DFT results

Crystal, Case, Functional, Remark, Result
"Ge(100)-(2×1) with one SH and one H per dimer, all SH on the same side of the dimer row", "reaction S-H* + TiCl4 → S-TiCl3* + HCl (first ligand exchange), surface cell area 1.28 nm²", RPBE//r2SCAN+rVV10, r2SCAN+rVV10 missed its lab check on barriers, "activation barrier relative to the adsorbed state 0.47 eV; E_TS relative to separated reactants 1.26 eV; activation energy of the reverse reaction starting from the adsorbed products 0.04 eV; overall reaction barrier, maximum energy rise from any state to a subsequent state, including product desorption 1.26 eV"
clean monoclinic ZrO₂(001) surface, "etch step CCl4(g) → CCl3 (near the surface, with no covalent bond to it) + Cl (on 2 Zr), where the CCl3 is held as a cation (CCl4 breaking its C-Cl bond), surface unit cell of 1.07 nm²", HSE06-D3(BJ)//r2SCAN+rVV10, "not checked against measurements; the saddle may be that of another motion; the surface is metastable, as it has a lower form", "activation barrier relative to the adsorbed state 0.93 eV; transition state energy with respect to the separated reactants 0.26 eV; reverse activation barrier, E_a,rev 0.15 eV; overall barrier (largest rise from any state to a later one) 0.93 eV"
α-cristobalite SiO₂(101) with a single-silanol density of 4.9 nm⁻², "reaction Ta-O-H* + InMe3 → Ta-O-InMe2* + CH4 (next cycle's ligand exchange; following O-H* + TaCl5 → O-TaCl4* + HCl and then O-TaCl4* + H2O → O-TaCl3(OH)* + HCl and then O-TaCl3(OH)* + H2O → O-TaCl2(OH)2* + HCl and then O-TaCl2(OH)2* + H2O → O-TaCl(OH)3* + HCl and then O-TaCl(OH)3* + H2O → O-Ta(OH)4* + HCl; the grafted Ta is bonded to one O and one OH of the surface), 1.63 nm² surface cell", RPBE//r2SCAN+rVV10, r2SCAN+rVV10 missed its lab check on barriers, "energy barrier relative to the adsorbed reactants 0.54 eV; TS energy relative to isolated reactants 0.54 eV; E_a,rev (from adsorbed products) 1.86 eV"
(111) surface of silicon with one Cl atop every top-layer Si atom, "etch step (*Si)3SiCl + Br(g) → (*Si)2SiBrCl + *Si• (Br• breaking the Si-Si back bond), surface unit cell of 1.15 nm²", rev-vdW-DF2//r2SCAN+rVV10, r2SCAN+rVV10 missed its lab check on barriers; semilocal DFT tends to lower or remove radicals' barriers, "activation barrier relative to the adsorbed state 0.81 eV; reverse activation barrier, E_a,rev 0.22 eV"
clean Co(0001), "reaction WF6 → WF5* + F* (dissociative adsorption), surface cell area 0.84 nm²", rev-vdW-DF2//r2SCAN+rVV10, r2SCAN+rVV10 missed its lab check on barriers; a higher saddle may lie on the way; the saddle covers only a later part of the step, activation energy from the start of the reaction path 0.03 eV; E_TS relative to separated reactants -0.14 eV; overall energy barrier (largest rise from any state to a later one) 0.03 eV
β-Si₃N₄(0001) slab with 6.0 NH₂ and 6.0 NH surface sites per nm², "reaction N-SiI3* + NH3 → N-SiI2(NH2)* + HI (co-reactant's ligand exchange; following N-H* + SiI4 → N-SiI3* + HI; the grafted Si is bonded to one NH of the surface), 1.50 nm² surface cell", rev-vdW-DF2//r2SCAN+rVV10, r2SCAN+rVV10 missed its lab check on barriers, "energy barrier relative to the adsorbed reactants 0.55 eV; TS energy relative to isolated reactants 0.11 eV; E_b,rev from an intermediate state 0.77 eV; effective barrier with desorption included (largest climb from any state to a later one along the reaction path) 0.85 eV"
clean (100) surface of NiO, "etch step SF6(g) → 2 F (each on 1 Ni) + SF4 (on 1 Ni), where the SF4 is held only through its F, with no bond from its S to the surface (SF6 breaking its S-F bond), surface unit cell of 1.38 nm²", HSE06-D3(BJ)//r2SCAN+rVV10, not checked against measurements; a barrierless path may exist; a spin crossing wasn't calculated; a structure isn't fully relaxed; its electronic state is in doubt; no Hubbard U, "activation barrier relative to the adsorbed state 1.54 eV; transition state energy with respect to the separated reactants 1.26 eV; reverse activation barrier, E_a,rev 0.23 eV; overall barrier (largest rise from any state to a later one) 1.54 eV"
hydroxylated α-Al₂O₃(0001) surface bearing 15.3 bridging OH per nm², "reaction O-H* + Ta(NtBu)(NMe2)3 → O-Ta(NtBu)(NMe2)2* + HNMe2 (first ligand exchange), 1.37 nm² surface cell", RPBE//r2SCAN+rVV10, r2SCAN+rVV10 missed its lab check on barriers; a lower path may exist, "energy barrier relative to the adsorbed reactants 0.78 eV; TS energy relative to isolated reactants 1.98 eV; E_a,rev (from adsorbed products) 0.08 eV"
"hydroxylated anatase-phase TiO₂ (001), terminal OH site density 4.7 per nm²", "reaction O-Ti(NMe2)3* + O3 → O-Ti(NMe2)2(NMeCH2-OOOH)* (oxidant's insertion; following O-H* + Ti(NMe2)4 → O-Ti(NMe2)3* + HNMe2; the grafted Ti is bonded to one O of the surface), surface cell area 1.28 nm²", HSE06-D3(BJ)//r2SCAN+rVV10, not checked against measurements; an electron probably moves on adsorption; one determinant describes ozone poorly; the starting surface has a lower form; the surface has already gained unpaired spins, activation barrier relative to the adsorbed state 0.54 eV; overall energy barrier (largest rise from any state to a later one) 0.54 eV
glassy Hf₂Si₂O₅N₂, "reaction Si-O + HBr → Si-Br + H-O of one molecule with one Si-O bond, at one 1.6 Å bond picked for a low transition state and for a low product, with the attacked Si bonded to 3 O and 1 N, and the leaving O to 1 Si and 1 Hf at an angle of 137° to the bond", PBE0-D3(BJ) on r2SCAN+rVV10 geometries, "barely checked against measurements; a learned potential made the glass; other bonds change too; probably about 0.2 eV too low, to judge by coupled cluster on molecules; the search is unsure in glasses with a metal; the highest of 2 saddles; includes the molecule's move from another atom, where it may react more easily; the attacked bond doesn't fully break", barrier to reaction from the molecule's energetically most favourable state beside the bond 0.38 eV
"GaN(10-10) with NH₂ on every surface Ga and H on every surface N, one per atom", "reaction NH2* + N2H4 → NHNH2* + NH3 (surface group's replacement), surface cell area 0.99 nm²", RPBE//r2SCAN+rVV10, not checked against measurements; a lower path may exist, activation barrier relative to the adsorbed state 2.06 eV; E_TS relative to separated reactants 2.08 eV; activation energy of the reverse reaction starting from the adsorbed products 1.92 eV
clean monoclinic HfO₂(-111), "reaction GaEt3 → GaEt2* + Et* (dissociative adsorption), surface cell area 1.31 nm²", rev-vdW-DF2//r2SCAN+rVV10, r2SCAN+rVV10 missed its lab check on barriers; a lower path may exist, activation barrier relative to the adsorbed state 0.46 eV; E_TS relative to separated reactants -0.99 eV; barrier for the reverse reaction 0.04 eV; overall energy barrier (largest rise from any state to a later one) 0.46 eV
"SiC (4H polytype, (0001) surface, each top Si singly H-terminated)", "etch step (*C)3Si• + COF2(g) → (*C)3SiF + COF(g) (the dangling bond taking F from COF2), 0.98 nm² supercell", RPBE//r2SCAN+rVV10, r2SCAN+rVV10 missed its lab check on barriers; on the hexagonally stacked one of this polytype's two terraces; semilocal DFT tends to lower or remove radicals' barriers, "activation barrier relative to the adsorbed reactants 0.90 eV; TS energy relative to isolated reactants 0.96 eV; reverse barrier height measured from the adsorbed product state 2.07 eV; effective barrier (largest energy rise from an earlier to a later state along the pathway, including desorption) 0.96 eV"
adsorbate-free AlN(11-20), "reaction N2H4(g) → N2H3* + H* (dissociative adsorption; N2H3 goes to the Al atom and H to the N atom) at two bonded surface atoms (bare Al and bare N), 1.07 nm² surface cell", r2SCAN+rVV10, this method missed its lab check on barriers, energy barrier relative to the adsorbed reactants 1.73 eV; TS energy relative to isolated reactants -0.83 eV; activation energy of the backward reaction 1.24 eV
otherwise clean (11-20)-oriented InN surface, "reaction CH3* → CH2* + H* (decomposition of an adsorbed fragment; the group's H moves to a surface N atom that is three or more bonds from its site, and its C atom bonds to a surface In atom that is two bonds from its site) at two bonded surface atoms (In-CH3 and N-H), surface cell area 1.40 nm²", RPBE//r2SCAN+rVV10, r2SCAN+rVV10 missed its lab check on barriers, activation energy 1.42 eV; barrier for the reverse reaction 0.52 eV
"clean GaN(10-10), with one Si atom in the nearest like top site that isn't bonded to the site", "reaction NH3(g) → NH2* + H* (dissociative adsorption; NH2 goes to the Ga atom and H to the N atom) at two bonded surface atoms (bare Ga and bare N), 1.32 nm² cell", HSE06-D3(BJ)//r2SCAN+rVV10, r2SCAN+rVV10 missed its lab check on barriers; the adsorbed state is at another site, activation barrier relative to the adsorbed state 1.10 eV
AlF₃ in the amorphous phase, "ligand transfer F* + TiCl4 → Cl* + TiFCl3, which hands Cl to a top Al atom (originally bonded to 5 F), surface unit cell of 1.39 nm²", r2SCAN+rVV10, this method missed its lab check on barriers; a lower path may exist; one site of one small amorphous model; the barrier may be largely the molecule's release from another site, "activation barrier relative to the adsorbed state 0.75 eV; transition state energy with respect to the separated reactants -0.07 eV; E_a,rev (from the adsorbed products) 0.94 eV; overall activation energy with desorption included, taken as the largest climb from any state to a later one 1.13 eV"
bare Cu2O(111), "reaction WF6 → WF5* + F* (dissociative adsorption), 1.24 nm² surface cell", RPBE//r2SCAN+rVV10, r2SCAN+rVV10 missed its lab check on barriers; other bonds change too, energy barrier relative to the adsorbed reactants -0.05 eV; TS energy relative to isolated reactants 0.08 eV; activation energy of the backward reaction 0.27 eV; overall energy barrier (largest rise from any state to a subsequent one) 0.13 eV
bare Cu(110), "reaction H2O → OH* + H* (dissociative adsorption), 1.08 nm² cell", r2SCAN+rVV10, this method missed its lab check on barriers, activation barrier relative to the adsorbed state 0.74 eV; E_TS relative to separated reactants 0.12 eV; barrier for the reverse reaction 0.98 eV
Si₀.₅Ge₀.₅(100)-(2×1):Cl (one Cl per dimer atom), "etch step (*Si)SiCl3 → *SiCl + SiCl2(g) (SiCl2 leaving; once the site has reacted with 2 HCl), the Si whose bonds of 2.04 Å and 2.38 Å are severed, initially bonded to Cl (2.04, 2.04, 2.04 Å) and Si (2.38 Å), simulation cell of 1.22 nm²", HSE06-D3(BJ)//r2SCAN+rVV10 with a ωB97M-V cluster correction, r2SCAN+rVV10 missed its lab check on barriers; includes the strain of a crowded layer; one random arrangement of the alloy, activation energy 1.72 eV
"amorphous Si₂N₂O with NH₂, OH and NH surface densities of 1.7, 3.4 and 3.4 nm⁻², respectively", "etch step (*N)(*O)2Si(NH2) + HF(g) + H2O(g) → (*O)2SiF(NH2) + *NH + H2O(g) (HF breaking the Si-N back bond, with H2O as the proton's relay), at the Si atom initially bonded to two O (1.63, 1.64 Å) and two N (1.71, 1.72 Å), 1.72 Å bond cleaved, 1.18 nm² surface cell", HSE06-D3(BJ)//r2SCAN+rVV10, "r2SCAN+rVV10 missed its lab check on barriers; a higher saddle may lie on the way; its edge-sharing tetrahedra may be unusually reactive; one patch of a glass that a learned potential made; one site of one small amorphous model; the surface is metastable, as it has a lower form", activation barrier relative to the adsorbed reactants 1.42 eV; TS energy relative to isolated reactants -0.16 eV; reverse energy barrier ΔE‡ relative to an intermediate 1.03 eV
a-InGaZnO₄ (6.9 OH/nm²), "reaction OH* + MeOH → OMe* + H2O (surface group's replacement), 1.16 nm² surface cell", RPBE//r2SCAN+rVV10, not checked against measurements; one patch of a glass that a learned potential made; the barrier may be largely the molecule's release from another site, "energy barrier relative to the adsorbed reactants 0.87 eV; TS energy relative to isolated reactants 0.69 eV; E_a,rev (from adsorbed products) 0.52 eV; effective barrier with desorption included (largest climb from any state to a later one along the reaction path) 0.87 eV"
clean InAs(001)-β2(2×4), "reaction Sb(CH3)3(g) → Sb(CH3)2* + CH3* (dissociative adsorption) at the two atoms of one dimer (bare As and bare As), the dimer is a top one, 2.96 nm² cell", r2SCAN+rVV10, this method missed its lab check on barriers; a higher saddle may lie on the way; the adsorbed state is at another site; the saddle covers only part of the step, activation barrier relative to the adsorbed state 2.59 eV
otherwise clean (110)-oriented InP surface, "reaction C2H5* + H* → C2H6(g) (recombinative desorption) at two top atoms that face each other across a trough (In-C2H5 and P-H), surface cell area 1.47 nm²", RPBE//r2SCAN+rVV10, r2SCAN+rVV10 missed its lab check on barriers, activation energy 1.11 eV; activation energy of the reverse reaction starting from the adsorbed products 1.90 eV